crystal	space group	case	functional	remark	result
rhombohedral ZnFe2HfO6	R3	strained +2.25% in shear between [0001] and [11-20]	DFT-PBE	-	ΔE vs. the undeformed cell 0.715 meV/atom; τ_shear 0.917 GPa
orthorhombic Mn2PtPd	Pmmm	uniaxial [100] strain of +1.2%	PET-OMat-S (machine-learned potential)	doubtful: it relaxed to a cell whose proportions differ from the given one's by over 8%	ΔE vs. the undeformed cell 0.609 meV/atom; stress along the uniaxial loading direction (positive for tension) 0.972 GPa